Simulation summary

formula, system, functional, remark, result
gaseous c-C4F8O, name: octafluorotetrahydrofuran, ωB97M-V//ωB97X-D3(BJ), -, carbon 2p character of the attached electron's orbital in the greatly elongated anion 48 %; fluorine 2p character of the attached electron's orbital in the greatly elongated anion 39 %; share of the extra electron's orbital in the much stretched anion that lies outside the free atoms' occupied shells 6 %; root-mean-square radius of the extra electron's orbital in the much stretched anion 1.6 Å
gas-phase dissociative ionization e⁻ + LaMeCl2 → LaMeCl + Cl⁺ + 2 e⁻, -, B2GP-PLYP-D3(BJ)//ωB97X-D3(BJ), not checked against measurements, thermochemical threshold at 0 K 18.12 eV